Calculated properties

- acetylacetone (enol) adsorbed on bare CoSi2(111), ending in a Si-Co-Si trilayer, coverage 0.91 per nm², intact: rev-vdW-DF2 shortest bond from adsorbate O to surface Si 1.72 Å
- dmap adsorbed on Ni/Si-terminated NiSi(111) precovered with 7.8 O per nm², 1.16 nm² cell, dmap: 1-dimethylamino-2-propoxide: rev-vdW-DF2 (remark: the surface itself rearranges; the layer rearranges into a lower form than its reference; the layer has a lower arrangement that the search missed; the search may have missed a lower arrangement of the layer) shortest bond from adsorbate O to surface Si 1.69 Å, shortest bond from adsorbate O to surface Ni 2.10 Å, shortest bond from adsorbate N to surface Si 2.11 Å, longest C-C bond length within the adsorbate 1.53 Å, C-O bond length within the adsorbate 1.44 Å, longest C-N bond length within the adsorbate 1.51 Å